Simulation summary

tetragonal AgIn3As2Te2 [P-4m2, #115]; r²SCAN+rVV10; magnetization M 0.00 Bohr magnetons per atom
Ta2CoB2 [Immm]; r²SCAN; magnetization M 0.00 Bohr magnetons per atom
SbB3O6 [C2]; r²SCAN; magnetization M 0.00 Bohr magnetons per atom
tetragonal Ta2Be [I4/mcm, #140]; r²SCAN+rVV10; magnetization M 0.00 Bohr magnetons per atom
Ag2HgSiSe4 [Pc]; r²SCAN+rVV10; magnetization M 0.00 Bohr magnetons per atom
triclinic Hg2CdO2(SeO4) [P-1, #2]; r²SCAN+rVV10; magnetization M 0.00 Bohr magnetons per atom
tetragonal SnV2O6 [P42/mnm, #136]; r²SCAN+rVV10; magnetization M 0.22 Bohr magnetons per atom
orthorhombic BaTa2O6 [Pmc21, #26]; HSE06; magnetization M 0.00 Bohr magnetons per atom
tetragonal Sr2ZnAsN [P4/mmm, #123]; r²SCAN+rVV10; magnetization M 0.00 Bohr magnetons per atom
Ti4GeN2 [P63/mmc]; r²SCAN (remark: the magnetic order is undecided); magnetization M 0.00 Bohr magnetons per atom
LiNbO3-type PbNiO3; r²SCAN+U; magnetization M 0.00 Bohr magnetons per atom
orthorhombic PbGa2Te4 [Cccm, #66]; r²SCAN+rVV10; magnetization M 0.00 Bohr magnetons per atom
InS [R-3m]; r²SCAN+rVV10; magnetization M 0.00 Bohr magnetons per atom
TiMnFe4 [F-43m]; r²SCAN; magnetization M 1.88 Bohr magnetons per atom
monoclinic ReFe15P64 [C2, #5]; r²SCAN (remark: the magnetic order is undecided); magnetization M 0.00 Bohr magnetons per atom
hexagonal ThMn3Al2 [P6/mmm, #191]; r²SCAN; magnetization M 0.00 Bohr magnetons per atom
monoclinic Rb2CeO3 [C2/m, #12]; r²SCAN; magnetization M 0.00 Bohr magnetons per atom
tetragonal ErPaO4 [P4/mmm, #123]; r²SCAN (remark: 4f moments left out); magnetization M 0.00 Bohr magnetons per atom
cubic Hf3PSe3 [I4132, #214]; r²SCAN+rVV10; magnetization M 0.00 Bohr magnetons per atom
γ-MnP4; r²SCAN; magnetization M 0.00 Bohr magnetons per atom
In2SeS [P3m1]; r²SCAN+rVV10; magnetization M 0.00 Bohr magnetons per atom
trigonal Sc2MoO6 [P321, #150]; r²SCAN; magnetization M 0.00 Bohr magnetons per atom
orthorhombic K2AgNbS4 [Fddd, #70]; r²SCAN; magnetization M 0.00 Bohr magnetons per atom
cubic ZrOsBe4 [F-43m, #216]; r²SCAN; magnetization M 0.00 Bohr magnetons per atom
Be16OTe8S7 [I-4]; r²SCANh; magnetization M 0.00 Bohr magnetons per atom
GeSb2Se4 [R3m]; r²SCAN+D4; magnetization M 0.00 Bohr magnetons per atom
monoclinic Ba2Cu2S3 [C2/m, #12]; r²SCAN; magnetization M 0.00 Bohr magnetons per atom
orthorhombic ZrSnS3 [Pnma, #62]; HSE06+D3; magnetization M 0.00 Bohr magnetons per atom
Cu16Zn8CoSn7Se24S8 [P1]; r²SCAN (remark: the magnetic order is undecided); magnetization M 0.02 Bohr magnetons per atom
tetragonal Ca7MgMo8O32 [I-4, #82]; r²SCANh; magnetization M 0.00 Bohr magnetons per atom
rhombohedral Ba2BiIrO6 [R-3, #148]; r²SCAN; magnetization M 0.00 Bohr magnetons per atom
MgBi2 [C2/m]; r²SCAN+rVV10; magnetization M 0.00 Bohr magnetons per atom